rutile TiO2 supercell (8 formula units) containing 1 oxygen vacancy and 2 Y substituting for Ti, lowest-energy configuration found, (110) film epitaxially strained to IrO2, space group Cm, axes of the ideal rutile cell with a ≤ b by r²SCAN+rVV10 (remark: not checked against measurements; the rutile cell may be better seen as another phase, as it has trigonal-prismatic sites; the rutile cell is partly reconstructed; for one orientation of the dopants) → V/f.u. 34.00 Å3, largest deviation of α, β or γ from 90° 10.4 deg
2H-tungsten disulfide, Cl–H complex (Cl_S–H_i), 2H polytype, at the measured lattice, charge 0, Cs symmetry, local vibrational mode: the 3rd highest of 6, a bend or wag of H across its bonds to W and Cl by RPBE → harmonic vibrational frequency 589 1/cm
hydroxylated (010) surface of β-Ga2O3, with terminal and bridging OH at 5.8 and 5.8 nm⁻² respectively, etch step *Ga + *OH + HI(g) → *Ga-I + H2O(g) (HI turning OH into H2O), A_cell = 1.37 nm² by r²SCAN+rVV10 (remark: the saddle covers only a later part of the step) → calculated electronic gap of the thin slab model at the TS geometry, counting surface states 2.18 eV
Q³ α-cristobalite SiO2(101) surface (4.9 SiOH nm⁻²), gain peak (mostly the bend of OH bonded to Hf and Si) in the infrared difference spectrum (after less before, reacting groups only, field normal to the surface, 20 cm-1 line width) of the step Ge-O-H* + HfCl4 → Ge-O-HfCl3* + HCl (earlier: GeCl4 binds at O-H and loses Cl as HCl, then H2O replaces the grafted group's Cl with OH, releasing HCl (three times)), 1.6 nm² per periodic cell by r²SCAN+rVV10 (remark: such values missed their lab check in r2SCAN+rVV10; the product may have lower forms) → harmonic frequency 1227 1/cm
Si on Hf's site near the interface of monoclinic HfO2(001) on amorphous SiO2, site 3.9 Å inside monoclinic HfO2, counted from interface 1, coordinated to 7 O by DFT-r2SCAN (remark: one site in one model; the same calculation in HSE06 missed its lab check) → (0/-2) charge transition level above the VBM of monoclinic HfO2 4.15 eV
Si(100)-(2×1), with one H on each dimer atom, etch step (*Si)2SiBr2 → the surface without it + SiBr2(g) (SiBr2 leaving; once the site has reacted with 1 HBr), 1.18 nm² cell by r²SCAN+rVV10 → ΔE_ZPE to the separated products -0.08 eV
a-InZnO (In:Zn = 1:2), O atom (bonded to 2 In and 2 Zn; 3.48 Å from the defect) at an O vacancy holding one H (charge +1; as H on metal; the missing O was bonded to 2 In and 2 Zn; nearest metals Zn at 2.0 Å, In at 2.1 Å, Zn at 2.1 Å, In at 2.5 Å and Zn at 2.9 Å) by LAK on r²SCAN geometries (remark: such values missed their lab check; a learned potential made the glass; the sign means little, as η is near 1) → ¹⁷O NMR quadrupolar coupling parameter C_Q -1.87 MHz
surface-hydroxylated m-ZrO2(-111) (4.5 OH_br/nm²), N atom (in C9H17N2O3Zr; bonded to 2 C and Zr, and to Zr of the surface; one of 2 alike) of the adsorbed product of the step O-Zr(C5H5)(NMe2)2* + O3 → O-Zr(C5H5)(NMe2)(NMeCH2-OOOH)* (earlier: ZrCp(NMe2)3 binds at O-H and loses NMe2 as HNMe2), surface concentration Γ = 0.75 nm⁻² by r²SCAN on r²SCAN+rVV10 geometries (remark: the product may have lower forms) → ground-state QTAIM charge of N -1.33 e, Bader atomic charge q(N) in the core-hole final state, hole charge counted -1.23 e, extra electrons in the adsorbate's Bader volumes with the core hole relative to the ground state (overestimate of charge transfer) 0.23, range (max − min) of N 1s shifts over like atoms in the initial-state approximation 0.08 eV
BN (boron nitride), knocked-on boron atom, hexagonal BN structure, bonded to 3 N, 192-atom cell at 0 K, at r2SCAN+rVV10's lattice, kicked about 3° off [-1010], 3° from pointing at a bonded neighbour, on a line that passes 0.1 Å from the N atom 1.4 Å ahead, one trajectory after a recoil of 39.1 eV by r²SCAN molecular dynamics → potential energy increase ΔU with respect to the ideal lattice after 257.62 fs 13.11 eV
reaction MoHCp2* → MoH(Cp)* + (Cp)* on Mo/Si-terminated tetragonal MoSi2(110) by rev-vdW-DF2 (remark: this method missed its lab check) → Ea from the adsorbed reactant 0.48 eV
a-InGaO (In:Ga = 1:5), Ga atom (bonded to 4 O; 2.88 Å from the defect) at an O vacancy holding two H (charge +2; as one H on metal and a hydroxyl; the missing O was bonded to 3 Ga; nearest metals Ga at 1.9 Å, Ga at 2.2 Å, Ga at 2.3 Å, In at 3.5 Å and Ga at 3.7 Å) by HSE06 on r²SCAN geometries (remark: such values missed their lab check; a learned potential made the glass) → ⁷¹Ga quadrupole coupling C_Q (eQV_zz/h) -16.0 MHz
Mn segregated at the fcc Ir Σ5 (310)[001] symmetric tilt GB, number of solute atoms per unit GB area = 1.07 nm⁻² by DFT-PBEsol (remark: the same calculation in r2SCAN missed its lab check; the functionals disagree on the sign) → lowest segregation energy E_seg,min with respect to the most stable solute site in bulk Ir (negative if bound) 0.09 eV
VN (vanadium nitride) (P-6m2), interstitial Si atom (Si_i) by DFT-r2SCAN (remark: not checked against measurements) → solution energy of Si relative to bulk Si 8.16 eV
wurtzite gallium nitride, B–Cd complex (B_Ga–Cd_Ga), charge 0, spin 1/2, about C1 symmetry, nucleus: N with 1 B at 1.65 Å and 3 Ga at 2.00 to 2.01 Å, 2.51 Å from the atom with the most spin by DFT-HSE06 → ¹⁴N isotropic hyperfine coupling constant 13.0 MHz, axial part b of the ¹⁴N hyperfine interaction (A∥ = a_iso + 2b) 4.56 MHz, ¹⁴N nuclear quadrupole coupling constant 1.01 MHz, EFG asymmetry parameter η 0.36, N↑ − N↓ in the atom's Voronoi cell 0.085 electrons, site-projected net spin of s character (PAW sphere) 0.006 electrons
a-SnO2 with interstitial H by HSE06 (relaxed in HSE06) (remark: a learned potential made the glass; not checked against measurements) → σ of the lowest one-hop proton barrier to another O over sites, charge +1 0.31 eV
SiH3–Cl bond-breaking step SiH3Cl* → SiH3* + Cl* on Si-terminated CoSi2(111) with 0.7 iPr-dad nm⁻² preadsorbed, 1.49 nm² cell, iPr-dad: 1,4-diisopropyl-1,4-diazabutadiene by rev-vdW-DF2 (remark: not checked against measurements) → energy of reaction with all species adsorbed separately -0.84 eV
one O2 molecule on free-standing monolayer 1H-MoS2 with a hole of one ring (three Mo and three S columns) by RPBE-D3(0) on r²SCAN+rVV10 geometries (remark: r2SCAN+rVV10 missed its lab check on the few such cases measured; the empty sheet may be in a higher spin state; one such state, which may not be the lowest) → ΔE for dissociative chemisorption from the free gas -6.37 eV
clean Rh(111), C atom (in C8H13Pt; bonded to 3 H and Pt; C-Pt 2.05 Å) of the adsorbed product of the step Pt(MeCp)Me3 → Pt(MeCp)Me2* + Me*, surface concentration Γ = 1.01 nm⁻² by RPBE ΔSCF on r²SCAN+rVV10 geometries (remark: its lab check passed, but had no case like this; the product may have lower forms; a charge-transfer final state, so the main line may lie higher) → C 1s binding energy (referenced to the Fermi level, calibrated to one measured line) 283.41 eV
a Ga vacancy near the interface of Si3N4 on the polar faces of Al0.25Ga0.75N, 3.2 Å into the Al0.25Ga0.75N from interface 1, the metal face, (0001), of Al0.25Ga0.75N against Si3N4, at a site bonded to 4 N by DFT-HSE06 (remark: one site in one model; this method missed its lab check) → ε_vert(0→-1) − E_VBM(Al0.25Ga0.75N) 2.18 eV, reorganisation energy released in charge state -1 after vertical charge transition from 0 0.57 eV, ε_vert(-1→0) − E_VBM(Al0.25Ga0.75N) 0.91 eV, reorganisation energy released in charge state 0 after vertical charge transition from -1 0.69 eV, ΔQ (0/-1) 3.2 amu^½ Å
a-GaZnO (Ga:Zn = 5:1), O atom (bonded to 3 Ga; to 4 Ga without the defect; 3.03 Å from the defect) at an O vacancy holding one H (charge -1; as H on metal; the missing O was bonded to 3 Ga; nearest metals Ga at 1.9 Å, Ga at 2.0 Å, Ga at 2.5 Å, Ga at 2.9 Å and Zn at 3.0 Å) by LAK on r²SCAN geometries (remark: such values missed their lab check; a learned potential made the glass; metals trap two of the electrons; includes a lasting rearrangement of the glass) → ¹⁷O NMR quadrupolar coupling parameter C_Q 5.94 MHz
Ni2Si (dinickel silicide) (Pnma), vacancy-mediated vanadium diffusion, substitutional on the Ni site, paired with a Ni vacancy, b < a < c setting by RPBE on r²SCAN geometries → V magnetic moment at the saddle point 0.62 μ_B
hydrogen-terminated germanium (111) with one Ge-H bond per top-layer atom, etch step (*Ge)GeF3 + HF(g) → *GeH + GeF4(g) (HF breaking the last Ge-Ge back bond; once the site has reacted with 2 HF), A_cell = 1.25 nm² by HSE06-D3(BJ)//r²SCAN+rVV10 with a ωB97M-V cluster correction (remark: r2SCAN+rVV10 missed its lab check on barriers; a barrierless path may exist; may include the relief of strain in an etched pit; other bonds change too) → backward barrier from the surface-bound products 1.03 eV
N substituting for O near the a-SiO2/a-InGaZnO4 interface, 6.5 angstroms inside the InGaZnO4 (amorphous) from interface 1 by DFT-r2SCAN (remark: one site in one model; a metastable level in HSE06; the glass itself may hold the carrier; includes a wider rearrangement of the stack; an unsure charge correction; the same calculation in HSE06 missed its lab check) → +3/+2 trap level above the valence band edge of amorphous InGaZnO4 1.11 eV
a-InZnO (In:Zn = 1:5), O atom (bonded to 2 In and 2 Zn; 3.10 Å from the defect) at interstitial H (charge -1; as a hydroxyl; nearest metals Zn at 2.5 Å, Zn at 2.6 Å, Zn at 2.6 Å, Zn at 2.7 Å and In at 2.7 Å) by HSE06 on r²SCAN geometries (remark: such values missed their lab check; a learned potential made the glass; it may ionize in a larger cell; metals trap two of the electrons, and in HSE06 such forms are almost never as stable as charge +1; includes a lasting rearrangement of the glass) → ¹⁷O NMR quadrupolar coupling parameter C_Q 2.93 MHz
non-crystalline TiO2, one triplet O2 molecule, min.-energy site, 1 cell, d(center–nearest atom) = 1.81 Å in pristine glass, min. contact d(O···O) = 2.44 Å by r²SCAN+rVV10 (remark: not checked against measurements; a learned potential made the glass; bonds of the glass change; the search can miss sites where the gas takes an electron or reacts) → energy of solution from the gas phase (negative if energetically favourable) 0.50 eV, ZPE correction to E_sol 0.05 eV
reaction Ru(C6H6)(chd)* + O* → Ru(chd)* + cyclo[CH(O)CHCHCHCHCH]* on Ru(0001) precovered with 5.0 O per nm², 1.59 nm² cell, chd: 1,3-cyclohexadiene by r²SCAN+rVV10//rev-vdW-DF2 (remark: the same calculation in rev-vdW-DF2 missed its lab check on clean surfaces' barriers; only an estimate, as no saddle converged) → Ea relative to separately adsorbed reactants 1.21 eV
gaseous Pt(CH2CHCH2)Br by ωB97X-D3(BJ) → dipole moment 5.49 D
adsorbate-free hexagonal La2O3(0001), F atom (bonded to 3 La of the surface; F-surface La 2.46 to 2.59 Å) of reacted XeF2 (split into Xe (on La) and 2 × F (on La)), surface concentration Γ = 0.83 nm⁻² by r²SCAN+rVV10 (remark: other products may be lower) → z coordinate relative to the highest non-hydrogen atom of the slab without adsorbate 0.5 Å
a-GaZnO (Ga:Zn = 1:2), O atom (bonded to 1 Ga and 2 Zn; 2.96 Å from the defect) at interstitial H (charge -1; as a hydroxyl; nearest metals Zn at 2.5 Å, Zn at 2.6 Å, Ga at 2.7 Å, Zn at 2.7 Å and Ga at 2.7 Å) by HSE06 on r²SCAN geometries (remark: such values missed their lab check; a learned potential made the glass; metals trap two of the electrons, and in HSE06 such forms are almost never as stable as charge +1; includes a lasting rearrangement of the glass) → ¹⁷O NMR quadrupolar coupling parameter C_Q -3.95 MHz
wurtzite beryllium oxide, interstitial C atom (C_i) by DFT-HSE06 → d_min(C–O), q = +4 1.26 Å, d_min(C–O), q = +2 1.24 Å, d_min(C–O), q = +1 1.19 Å, d_min(C–O), q = -1 1.35 Å, d_min(C–O), q = -2 1.39 Å
AuAl2 (purple plague) (Fm-3m), Hf atom occupying an Au lattice site (Hf_Au) by RPBE on r²SCAN geometries (remark: not checked against measurements) → heat of solution of hafnium (references: bulk Hf and bulk Au) 3.52 eV
freestanding (101)-oriented tetragonal Hf0.5Zr0.5O2 (P42/nmc) thin film with a thickness of 6 cation layers, indexed on a 3.6 × 3.6 × 5.2 Å cell, Hf and Zr in alternate planes, bare, 1 Be for Hf and 1 O vacancy per 45 Å² cell, dopants in the second cation layer by r²SCAN+rVV10 (remark: not checked against measurements; the doped film is only metastable; the k-mesh can miss a band edge) → ionization energy (IE) on the side nearer the dopant atoms 6.26 eV, ionization energy at the surface far from the dopants 7.15 eV, electron affinity χ on the dopant side 1.92 eV, EEA at the face opposite the dopant side 2.81 eV, calculated bandgap energy (counting any surface states) 4.3 eV